At the PBEsol level, SrTiV2O8 in P-3m1 (+2.4% biaxial strain in the (11-20) plane) shows an energy relative to the unstrained cell of 5.777 meV/atom and a mean in-plane stress, positive in tension of 2.852 GPa. At the HSE06 level, Mg2ZnBN3 in P63/mmc (-2.25% biaxial strain in the (0001) plane) shows a volume of 11.7 Å³ per atom. According to r²SCAN, SrCuInS3 in Cmcm has a volume of 20.9 Å³ per atom. According to MACE-MPA-0 (machine-learned potential), NiAgCu6 in Pmm2 (+1% biaxial strain in the (010) plane) has a volume of 12.9 Å³ per atom. At the EAM (force field) level, Pd2Co3Pt2Ni in I-4m2 shows an elastic constant C44 of 96.12 GPa, a Poisson's ratio (Hill average) of 0.368, a longitudinal speed of sound in a polycrystal of 4.719 km/s, a transverse speed of sound in a polycrystal of 2.156 km/s and an elastic Debye temperature of 308.3 K. At the r2SCAN+D3(BJ) level, SbAs in Imm2 shows a lattice constant a of 4.001 Å, a lattice constant b of 5.821 Å, a lattice constant c of 4.362 Å, a density of 6.430 g/cm³ and a mean distance to the nearest neighbour of 2.685 Å. In the lab, SbAs (hexagonal, R-3m) shows a density of 6 g/cm³ (298 K). At the SOGGA level, Ba4Cu2S5O in C2/m shows a mean electron effective mass of 0.34 electron masses. At the r2SCAN+D3(BJ) level, C6H2F4 in P21/c (at 6 GPa) shows a longest distance from F to its first shell of neighbours of 1.339 Å and a change in volume of -20.11 %.